With DFT (PBEsol), we obtain for La substituting for Ba (site 2 of 2) in BaGaGe (P63/mmc) (1 in 12) a ΔE$_{sub}$ of -0.41 eV.
With r2SCAN meta-GGA, we obtain for silver incorporated on the bismuth sublattice (Ag$_\text{Bi}$) (next to 1 Bi and 3 Pd) in PtPd$_{3}$Bi$_{8}$ (No. 148) (site fraction 1/16) a ΔE$_{sub}$ of 0.96 eV.
Calculations on carbon incorporated on the oxygen sublattice (C$_\text{O}$) (site 1 of 2) in Zr$_{4}$O (No. 148) (site fraction 1/6) with vdW-DF2 yield a ΔE$_{sub}$ of 4.15 eV.
With mBEEF, we obtain for Ag substituting for Cd in RaCd2Sb2 (P-3m1) (1 in 12) (remark: doubtful: it includes the strain energy of another functional's geometry) a ΔE$_{sub}$ of 0.59 eV.
Calculations on gallium incorporated on the aluminum sublattice (Ga$_\text{Al}$) (5-fold site) in Ba$_{2}$MgAl$_{3}$Ge$_{4}$ (No. 21) (site fraction 1/9) with r2SCAN meta-GGA yield a ΔE$_{sub}$ of 0.02 eV.
With PET-MAD-S 1.6 (machine-learned potential), we obtain for aluminum incorporated on the indium sublattice (Al$_\text{In}$) in PdZnIn$_{4}$ (No. 123) (site fraction 1/16) a ΔE$_{sub}$ of 0.19 eV.
Calculations on bismuth incorporated on the selenium sublattice (Bi$_\text{Se}$) (site 2 of 2) in ordered Cd$_{0.5}$Zn$_{0.5}$S$_{0.25}$Se$_{0.75}$ (No. 38) (site fraction 1/12) with r2SCAN+D3(BJ) (remark: doubtful: it includes the strain energy of another functional's geometry) yield a ΔE$_{sub}$ of 2.91 eV.
Calculations on gallium incorporated on the indium sublattice (Ga$_\text{In}$) (site 1 of 5) in In$_{5}$Al$_{2}$Sb$_{7}$ (No. 8) (site fraction 1/15) with PET-OMat-S (machine-learned potential) yield a ΔE$_{sub}$ of -0.04 eV.
With MS0, we obtain for zinc incorporated on the aluminum sublattice (Zn$_\text{Al}$) in Pt$_{4}$Pd$_{3}$Al (No. 12) (site fraction 1/4) (remark: doubtful: it includes the strain energy of another functional's geometry) a ΔE$_{sub}$ of 1.77 eV.
With r2SCAN meta-GGA, we obtain for Nb substituting for Ag in chalcopyrite AgGaS2 (I-42d) (1 in 8) (remark: doubtful) a ΔE$_{sub}$ of 2.14 eV.
Calculations on indium incorporated on the tin sublattice (In$_\text{Sn}$) (site 1 of 3) in AuSn$_{4}$Sb$_{3}$ (No. 31) (site fraction 1/16) with r2SCAN meta-GGA yield a ΔE$_{sub}$ of -0.17 eV.
Calculations on bismuth incorporated on the mercury sublattice (Bi$_\text{Hg}$) (next to 1 S and 3 Se) in Cd$_{4}$Hg$_{2}$S$_{5}$Se (No. 156) (site fraction 1/6) with DFT (PBEsol) yield a ΔE$_{sub}$ of 1.01 eV.
Calculations on Se substituting for Cu in SrCu2O2 (Fddd) (1 in 12) with r2SCAN meta-GGA yield a ΔE$_{sub}$ of 0.96 eV.
With r2SCAN+D3(BJ)-ATM, we obtain for nitrogen incorporated on the oxygen sublattice (N$_\text{O}$) in Ba$_{2}$PtInO$_{6}$ (No. 225) (site fraction 1/24) a ΔE$_{sub}$ of 4.13 eV.
With optB88-vdW, we obtain for silicon incorporated on the gallium sublattice (Si$_\text{Ga}$) in GaAl$_{2}$BAs$_{4}$ (No. 160) (site fraction 1/4) (remark: doubtful: it includes the strain energy of another functional's geometry) a ΔE$_{sub}$ of 1.39 eV.
Calculations on calcium incorporated on the magnesium sublattice (Ca$_\text{Mg}$) (next to 1 Bi, 1 In and 10 Mg) in Mg$_{14}$InBi (No. 187) (site fraction 1/42) with SevenNet-l3i5 (machine-learned potential) yield a ΔE$_{sub}$ of -0.33 eV.
Calculations on cadmium incorporated on the aluminum sublattice (Cd$_\text{Al}$) (next to 4 As) in ordered AlP$_{0.25}$As$_{0.75}$ (No. 115) (site fraction 1/16) with DFT (PBEsol) yield a ΔE$_{sub}$ of 1.51 eV.
Calculations on indium incorporated on the tin sublattice (In$_\text{Sn}$) (site 1 of 2) in ordered Sn$_{0.2}$Ge$_{0.8}$ (No. 8) (site fraction 1/6) with WC (remark: doubtful: it includes the strain energy of another functional's geometry) yield a ΔE$_{sub}$ of 0.35 eV.
With r2SCAN meta-GGA, we obtain for nitrogen incorporated on the oxygen sublattice (N$_\text{O}$) (next to 2 Ca and 2 Sn) in Ca$_{3}$Sn$_{2}$O$_{7}$ (No. 36) (site fraction 1/14) a ΔE$_{sub}$ of 5.09 eV.
Calculations on As substituting for O in Li2O (Fm-3m) (1 in 16) with MACE-MPA-0 (machine-learned potential) yield a ΔE$_{sub}$ of 6.99 eV.
Calculations on mercury incorporated on the aluminum sublattice (Hg$_\text{Al}$) (site 2 of 3) in ordered Ga$_{0.5}$Al$_{0.5}$P (No. 5) (site fraction 1/9) with HSE06 hybrid DFT (remark: doubtful: it includes the strain energy of another functional's geometry) yield a ΔE$_{sub}$ of 2.89 eV.
Calculations on indium incorporated on the zinc sublattice (In$_\text{Zn}$) (site 2 of 2) in ordered ZnSn$_{0.5}$Ge$_{0.5}$O$_{3}$ (No. 146) (site fraction 1/8) with MACE-MPA-0 (machine-learned potential) yield a ΔE$_{sub}$ of 0.08 eV.
Calculations on gallium incorporated on the nickel sublattice (Ga$_\text{Ni}$) in δ-Al$_{3}$Ni$_{2}$ (site fraction 1/12) with HSE06 hybrid DFT (remark: doubtful: it includes the strain energy of another functional's geometry) yield a ΔE$_{sub}$ of 1.45 eV.
Calculations on cadmium incorporated on the gallium sublattice (Cd$_\text{Ga}$) in ordered BaGa$_{0.5}$Al$_{0.5}$ (No. 160) (site fraction 1/7) with r2SCAN+SOC (remark: doubtful: it includes the strain energy of another functional's geometry) yield a ΔE$_{sub}$ of 0.74 eV.